* NaBe₂BO₃F₂ in C2: r2SCAN meta-GGA nearest neighbours (B–O) 1.36 Å, nearest neighbours (Be–F) 1.52 Å, nearest neighbours (Na–F) 2.23 Å